1. rhombohedral Sr₃MoO₆ in R3̄: GGA-PBEsol computed least direct gap 2.59 eV
2. cubic Cu₃CdTi₄O₁₂ in Im3̄: r2SCAN meta-GGA computed least direct gap 1.32 eV
3. orthorhombic K₂BiAs in P2₁2₁2₁: HSE06 hybrid DFT computed least direct gap 1.04 eV
4. monoclinic NbBr₄ in C2/m: HSE06 hybrid DFT computed least direct gap 1.86 eV